DFT results

rhombohedral Al4C3; diffusion Monte Carlo on cohesion (with LDA's fixed nodes, against r2SCAN); DMC correction to the cohesive energy -0.03 eV/atom
tetragonal KBrF (I4/mmm); diffusion Monte Carlo on cohesion (with LDA's fixed nodes, against r2SCAN+rVV10); DMC correction to the cohesive energy -0.07 eV/atom
orthorhombic SrZrO3 (Pnma); diffusion Monte Carlo on cohesion (with LDA's fixed nodes, against r2SCAN); DMC correction to the cohesive energy 0.07 eV/atom
monoclinic BeB7 (C2/m); diffusion Monte Carlo on cohesion (with LDA's fixed nodes, against r2SCAN+rVV10); DMC correction to the cohesive energy -0.35 eV/atom
MgAl2O4 spinel; diffusion Monte Carlo on cohesion (with LDA's fixed nodes, against r2SCAN+rVV10); DMC correction to the cohesive energy -0.15 eV/atom
CsK2P (Fm-3m); diffusion Monte Carlo on cohesion (with LDA's fixed nodes, against r2SCAN); DMC correction to the cohesive energy 0.03 eV/atom
anti-bixbyite Be3P2; diffusion Monte Carlo on cohesion (with LDA's fixed nodes, against r2SCAN); DMC correction to the cohesive energy -0.32 eV/atom
rhombohedral SrZr4(PO4)6 (R-3); diffusion Monte Carlo on cohesion (with LDA's fixed nodes, against r2SCAN); DMC correction to the cohesive energy -0.11 eV/atom
trigonal BaMg2P2 (P-3m1); diffusion Monte Carlo on cohesion (with LDA's fixed nodes, against r2SCAN); DMC correction to the cohesive energy -0.10 eV/atom
monoclinic Y3SiTe6 (P2/m); diffusion Monte Carlo on cohesion (with LDA's fixed nodes, against r2SCAN+rVV10); DMC correction to the cohesive energy -0.01 eV/atom
Y2SeS2 (Fddd); diffusion Monte Carlo on cohesion (with LDA's fixed nodes, against r2SCAN); DMC correction to the cohesive energy 0.07 eV/atom
cubic Be3N2 (Ia-3); diffusion Monte Carlo on cohesion (with LDA's fixed nodes, against r2SCAN); DMC correction to the cohesive energy -0.26 eV/atom
monoclinic ZrO2; diffusion Monte Carlo on cohesion (with LDA's fixed nodes, against r2SCAN+rVV10); DMC correction to the cohesive energy 0.00 eV/atom
tetragonal AlPO4 (I-4); diffusion Monte Carlo on cohesion (with LDA's fixed nodes, against r2SCAN); DMC correction to the cohesive energy 0.03 eV/atom
triclinic (C3H7ON)(CH4ON2)3 (P-1); diffusion Monte Carlo on cohesion (with LDA's fixed nodes, against r2SCAN+rVV10); DMC correction to the cohesive energy -0.02 eV/atom
orthorhombic YBeScO4 (Pnma); diffusion Monte Carlo on cohesion (with LDA's fixed nodes, against r2SCAN); DMC correction to the cohesive energy 0.02 eV/atom
cubic Rb3Sb; diffusion Monte Carlo on cohesion (with LDA's fixed nodes, against r2SCAN+rVV10); DMC correction to the cohesive energy -0.08 eV/atom
cubic BeB2 (F-43m); diffusion Monte Carlo on cohesion (with LDA's fixed nodes, against r2SCAN+rVV10); DMC correction to the cohesive energy -0.42 eV/atom
monoclinic K2SiSe3 (C2/m); diffusion Monte Carlo on cohesion (with LDA's fixed nodes, against r2SCAN+rVV10); DMC correction to the cohesive energy -0.08 eV/atom
Ca3SbN (Pm-3m); diffusion Monte Carlo on cohesion (with LDA's fixed nodes, against r2SCAN+rVV10); DMC correction to the cohesive energy -0.40 eV/atom
rhombohedral Be2NH (R-3m); diffusion Monte Carlo on cohesion (with LDA's fixed nodes, against r2SCAN); DMC correction to the cohesive energy -0.20 eV/atom
tetragonal Ca4SbAsO (I4mm); diffusion Monte Carlo on cohesion (with LDA's fixed nodes, against r2SCAN+rVV10); DMC correction to the cohesive energy -0.40 eV/atom
CaZrTeO6 (P321); diffusion Monte Carlo on cohesion (with LDA's fixed nodes, against r2SCAN); DMC correction to the cohesive energy -0.18 eV/atom
MgZrN2 (I41/amd); diffusion Monte Carlo on cohesion (with LDA's fixed nodes, against r2SCAN); DMC correction to the cohesive energy 0.03 eV/atom
orthorhombic Ba2H2O (Pnma); diffusion Monte Carlo on cohesion (with LDA's fixed nodes, against r2SCAN+rVV10); DMC correction to the cohesive energy -0.22 eV/atom
trigonal CdAs2O6 (P-31m); diffusion Monte Carlo on cohesion (with LDA's fixed nodes, against r2SCAN); DMC correction to the cohesive energy 0.01 eV/atom
rhombohedral KIO3 (R3m); diffusion Monte Carlo on cohesion (with LDA's fixed nodes, against r2SCAN); DMC correction to the cohesive energy -0.11 eV/atom
monoclinic AsSeI (C2/m); diffusion Monte Carlo on cohesion (with LDA's fixed nodes, against r2SCAN+rVV10); DMC correction to the cohesive energy -0.26 eV/atom
Sr3CaO4 (Pm-3m); diffusion Monte Carlo on cohesion (with LDA's fixed nodes, against r2SCAN+rVV10); DMC correction to the cohesive energy -0.29 eV/atom
monoclinic As2Se3 (P21/c); diffusion Monte Carlo on cohesion (with LDA's fixed nodes, against r2SCAN); DMC correction to the cohesive energy 0.00 eV/atom
SbTeI (P3m1); diffusion Monte Carlo on cohesion (with LDA's fixed nodes, against r2SCAN+rVV10); DMC correction to the cohesive energy -0.20 eV/atom
RbCaAsO4 (Cmcm); diffusion Monte Carlo on cohesion (with LDA's fixed nodes, against r2SCAN); DMC correction to the cohesive energy 0.03 eV/atom